formula & symmetry & case & functional & surface energy [J/m2] \\
\hline
LuOF & P4/nmm & (201) surface & r2SCAN & 1.00 \\